First-principles data

Pd₅Y₂Si₂(103) surface [P4/mmm, No. 123] by r2SCAN -> surface formation energy 1.6 J m-2
Th₂₅LaBa₅P₃₂ [P3m1, No. 156] by r2SCAN -> net magnetization 0.0 μB/atom
Mn2VAl [Fm-3m] by r2SCAN -> maximum local magnetic moment 3.29 μB, net magnetization 0.88 T, Fermi-level spin polarization magnitude 12 %; vs measured: ordered moment = 1.5 μB (L21, for Mn, 298 K, neutron powder diffraction), saturation moment per atom = 0.455 μB (L2_1)
ReAg₈Sb₇Te₁₆ [R3̄m, No. 166] by LDA -> net magnetization 0.0 μB/atom
chalcopyrite SnMgP₂ by r2SCAN+rVV10 -> ρ 3.43 g cm⁻³, energy relative to the most stable decomposition products -4 meV atom⁻¹, crystal binding energy relative to isolated atoms 3.50 eV/atom
ordered Mg₀.₅Zn₀.₅Te [P4̄m2, No. 115] by r2SCAN+rVV10 -> mean atomic volume 31 Å3/atom
Al₂Mg₅Te₈ [I4̄m2, No. 119] by r2SCAN+rVV10 -> computed bandgap energy 1.9 eV
FeMoSi [Pnma, No. 62] by HSE06 -> computed bandgap energy 0.0 eV